{"compound": "AsGa", "system": "substitutional vanadium on the Ga site, charge 0, spin 1, about Td symmetry, nucleus: As with 3 Ga at 2.45 to 2.46 Å and 1 V at 2.47 Å, 2.47 Å from the atom with the most spin, mean of 4 alike", "method": "HSE06", "remark": "the isotropic part lacks core polarization; in a test radical the isotropic part was over 25% off the all-electron value", "⁷⁵As isotropic hfcc [MHz]": -53.4, "⁷⁵As anisotropic hyperfine constant b (A∥ = a + 2b) [MHz]": -8.48}